DFT results

Calculations on the recoil ejection of HfF from the surface of rearranged form of amorphous HfO2 with F, then modified (O replaced by 2 F: 1.7 per nm²) (outward normal recoil of the entire HfF group, E = 18.64 eV (5 Hf-O + 2 Hf-F bonds to the substrate, Hf depth 3.35 Å from the topmost atom), 1.19 nm² lateral cell, 0 K, 1 trajectory) with r2SCAN molecular dynamics (remark: may be off, as the trajectory didn't conserve energy well; a learned potential made the glass) yield a PE gain (t = 13.77 fs) of 1.99 eV, a PE gain (t = 25.37 fs) of 4.01 eV, a PE gain (t = 39.99 fs) of 5.59 eV, a PE gain (t = 57.12 fs) of 6.48 eV, a PE gain (t = 76.79 fs) of 8.17 eV and a PE gain (t = 96.63 fs) of 9.58 eV.
Calculations on the recoil ejection of Cl from the surface of initially bare TiN(111), ending in Ti, then modified (N replaced by 3 Cl: 3.2 per nm²) (PKA: outermost Cl with 3 Cl–Ti bonds to the surface, E$_{PKA}$ = 5.047 eV, direction: outward normal, cell: 0.93 nm², temperature: 0 K, one trajectory) with r2SCAN molecular dynamics yield a PE gain (t = 107.48 fs) of 3.85 eV.
With r2SCAN molecular dynamics, we obtain for the recoil ejection of N from the surface of (110) surface of copper, initially bare, with 16.7 nitrogen atoms added per square nanometer (T = 0 K, cell area A = 0.72 nm², E$_{recoil}$ = 6.146 eV, outward and ⊥ surface, N bound to 4 substrate Cu atoms, height −0.05 Å relative to the topmost atom, single trajectory) a PE gain (t = 102.19 fs) of 5.67 eV.
With r2SCAN molecular dynamics, we obtain for the recoil ejection of H from the surface of clean Si(100)-p(2×2) buckled-dimer surface after addition of 5.1 HCl per nm² (PKA: H with 1 H–Si bond to the surface, depth from topmost atom: 0.81 Å, E$_{PKA}$ = 3.906 eV, direction: outward normal, cell: 1.18 nm², temperature: 0 K, one trajectory) a PE gain (t = 83.64 fs) of 3.62 eV.
Calculations on the recoil ejection of Si from the surface of α-cristobalite SiO$_{2}$(101) with 4.9 Si–H groups/nm² (T = 0 K, cell area A = 1.63 nm², E$_{recoil}$ = 30.41 eV, outward and ⊥ surface, Si bound to 4 substrate O atoms, height −2.36 Å relative to the topmost atom, single trajectory) with r2SCAN molecular dynamics yield a PE gain (t = 3.82 fs) of 4.31 eV, a PE gain (t = 8.07 fs) of 7.26 eV, a PE gain (t = 11.82 fs) of 9.15 eV, a PE gain (t = 16.7 fs) of 12.19 eV, a PE gain (t = 22.28 fs) of 15.04 eV and a PE gain (t = 28.88 fs) of 18.49 eV.